Computed values

Compound & System & Functional & Remark & Distance between the attacked Ge and the leaving O [Å] & d(Ge–Br) between the attacked atom and the Br from the molecule [Å] & Separation between the incoming molecule's Br and the transferred H [Å] & Distance between the leaving O and the transferred H [Å] \\
\hline
amorphous-phase GeO2 & reaction Ge-O + HBr → Ge-Br + H-O of one molecule with one Ge-O bond, precursor state, intact molecule beside a representative 1.75 Å bond in a 135° Ge–O–Ge bridge, target Ge bound to 4 O, departing O to 2 Ge & r2SCAN+rVV10 & a learned potential made the glass & 1.75 & 4.58 & 1.43 & 5.02 \\